We ran PBEsol with a finer k-mesh on r²SCAN+rVV10 geometries on a ferroelectric Pca2_1 HfO2(001) film sandwiched between B-terminated TiB2(0001) electrodes under short-circuit conditions (single-domain slab with 8 cation planes, TiB2 in the AlB2 structure strained to fit it, atomically abrupt interfaces, polarization measured from the cubic fluorite structure) (remark: the same calculation in r2SCAN+rVV10 missed its lab check; includes any change in the interface's bonding) and found that its ferroelectric modulation of the electron barrier height (polarisation away from minus towards the electrode) is -0.81 eV.